Simulation summary

When the (11-1) surface of Ba3MoO6 in P21/c is calculated with r²SCAN, the surface formation energy is 0.62 J/m^2.
When Cu2CdGeTe4 in Pmn21 is calculated with HSE06, the computed band-gap energy is 0.82 eV.
When ScPd2Si in Pnma is calculated with r²SCAN, the net spin moment is 0.00 μB/atom.
We ran r²SCAN on Sc$_{2}$Si$_{2}$O$_{7}$ in P$\bar{1}$ and found that its enthalpy of formation is -3.38 eV atom⁻¹.
We ran r2SCAN+rVV10 on Ca$_{2}$CdTeO$_{6}$ in P2$_{1}$/c and found that its volume per atom is 12.7 Å3/atom.
We ran r²SCAN on Na2ZrGeO5 in P21/c and found that its volumetric mass density is 4.05 g/cm3, its energy relative to competing phases is 5 meV atom⁻¹ and its cohesive energy is 5.42 eV atom⁻¹.
When Co$_{4}$Ga$_{3}$Ge in Im$\bar{3}$m is calculated with r²SCAN, the area-averaged γ of the equilibrium crystal shape (ECS) is 1.35 J/m^2, the Wulff shape flatness is 1, the Wulff shape elongation is 1 and the energy of formation for a particle 5 nanometres in size is 0.008 eV atom⁻¹.
We ran DD-r2SCANH with spin-orbit coupling on CdZn3Te4 in I-42m and found that its computed band-gap energy is 2.05 eV.
We ran r2SCAN+rVV10 on ZnBeTe$_{2}$ in I$\bar{4}$2d and found that its computed band-gap energy is 2.32 eV.
When Ga2AlTe3 in C2/m is calculated with r²SCAN, the shear modulus μ is 10 GPa and the Young's modulus (Y) is 24 GPa.
When a N interstitial (N$_\text{i}$) in YZrN$_{2}$ in R$\bar{3}$m is calculated with r²SCAN, the E$_{b}$ of one added N atom is -2.44 eV, the relaxation volume of one N interstitial is 14.2 Å^3 and the change in total magnetization of the cell upon insertion of one N atom is 0.00 μB.
When LiMg$_{3}$Rh$_{2}$ in P$\bar{3}$m1 is calculated with r²SCAN, the volumetric mass density is 5.11 g/cm3, the energy relative to competing phases is 22 meV atom⁻¹, the cohesive energy is 3.33 eV atom⁻¹ and the DOS at the Fermi level is 0.32 per eV per atom.
We ran r²SCAN on Ca$_{2}$CuZn$_{2}$P$_{3}$ in P6$_{3}$/mmc and found that its volumetric mass density is 4.07 g/cm3, its energy relative to competing phases is -1 meV atom⁻¹ and its cohesive energy is 3.55 eV atom⁻¹.
We ran r2SCAN+rVV10 on a (0 0 1)-oriented Zr$_{24}$P$_{8}$H surface in P2 and found that its surface formation energy is 2.13 J/m^2.
We ran r2SCAN+rVV10 on SbAsTe$_{3}$ in C2/m and found that its volume per atom is 31.1 Å3/atom.
When a (11$\bar{2}$0)-oriented CuScTeS surface in P3m1 (atoms: as cut) is calculated with r2SCAN+rVV10, the semilocal ionization energy is 3.81 eV and the CBM depth below vacuum (semi-local functional) is 3.23 eV.
When SrAl$_{4}$O$_{7}$ in C2/c is calculated with r2SCAN+rVV10, the enthalpy of formation is -3.35 eV atom⁻¹.
When Lu24Cu23TiO72 in P-1 is calculated with r2SCAN+U (remark: the magnetic order is undecided), the net spin moment is 0.01 μB/atom.
When Ag2HgSnTe3S in Cm is calculated with HSE06+D3, the enthalpy of formation is -0.17 eV atom⁻¹.
When a (1 0 0)-oriented orthorhombic LaInO$_{3}$ surface is calculated with G₀W₀@r2SCAN, with the vacuum from r2SCAN (remark: about 0.4 eV less on a face of like energy), the one-shot GW electron affinity at the most stable facet is 2.42 eV and the G0W0 ionization potential of the most stable surface is 7.12 eV.
When a (3 0 1)-oriented o-Ni$_{4}$B$_{3}$ surface (no spin) is calculated with PBEsol, the surface formation energy is 2.69 J/m^2.
When nickeline (NiAs) in P63/mmc is calculated with HSE06, the computed band-gap energy is 0.00 eV. Measurements on it find a band gap of 0 eV (niccolite, metallic, no gap).
We ran r²SCAN on a (01$\bar{1}$1)-oriented Pt$_{2}$Al$_{3}$ surface in P$\bar{3}$m1 and found that its meta-GGA (r2SCAN) adsorption energy for *O is -0.30 eV, its ΔE$_{ads}$(CO) at the r²SCAN level is -0.94 eV and its E$_{ads}$(O) − E$_{ads}$(CO) (r²SCAN) is 0.634 eV.
We ran r²SCAN on a (0 0 1)-oriented Cu$_{2}$HgGeTe$_{3}$S surface in Cm and found that its surface formation energy is 0.32 J/m^2.
When CuGa$_{2}$AsS$_{2}$ in I$\bar{4}$m2 is calculated with a search for surface states (r2SCAN), the computed energy depth to which empty surface states extend into the bandgap is 0.00 eV, the computed extension of filled surface states into the gap from the valence band edge is 0.00 eV and the computed energy range of the band gap covered by surface states is 0.00 eV.
When Cu$_{4}$Ag in I4/m is calculated with r²SCAN, the bulk elastic modulus is 146 GPa.
When a (1 1 2)-oriented Rh$_{2}$HfSn surface in I4/mmm is calculated with r²SCAN, the surface formation energy is 1.42 J/m^2.
We ran r²SCAN on a (1 2 $\bar{1}$)-oriented KN$_{3}$O$_{4}$ surface in P2$_{1}$/c and found that its surface formation energy is 0.12 J/m^2.
We ran r²SCAN on Y3PdSn3 in C2/m and found that its net spin moment is 0.00 μB/atom.
When AlSb in F$\bar{4}$3m is calculated with the study of doping limits (r2SCAN, against HSE06's band edges), the n-type Fermi-level limit below E$_{C}$ is -0.04 eV, the p-type doping limit relative to the valence band maximum is -0.58 eV and the doping limit (lesser of n-type and p-type) is -0.58 eV.
When a (01$\bar{1}$2)-oriented Ba$_{3}$Lu$_{4}$O$_{9}$ surface in R32 is calculated with r²SCAN (remark: perhaps lowered by a distortion), the surface formation energy is 0.93 J/m^2.
We ran r²SCAN on Mg2Ag6In in P42/mnm and found that its computed band-gap energy is 0.00 eV.